First-principles data

According to r²SCAN+rVV10 on rev-vdW-DF2 geometries, an ordered monolayer of the thiol C6HF5S (R-SH → RS* + ½ H2, R = pentafluorophenyl) on pristine Al(111) (1-molecule cell, 2.9 molecules/nm²) (remark: not checked against measurements; a thicker slab binds a little more weakly) has a per-molecule reaction energy ΔE_r (from the uncoated surface and gaseous reactant, ΔE_r < 0 favorable) of -1.46 eV.